Calculated properties

The 12 O atoms (those within 4 Å of the defect) at an O vacancy holding one H (charge +1; as H on metal; the missing O was bonded to 1 In, 1 Ga and 2 Zn; nearest metals Zn at 1.6 Å, In at 2.2 Å, Zn at 2.6 Å, Ga at 3.1 Å and In at 3.4 Å) in amorphous phase of InGaZnO4 (270 K/ps quench) was studied in r2SCAN meta-GGA (remark: not checked against measurements; a learned potential made the glass; includes a lasting rearrangement of the glass; without the cell's charged background, about 0.2 eV higher per unit of positive charge), where its mean initial-state O 1s binding-energy shift (relative to the same atoms without the defect) equals -0.06 eV.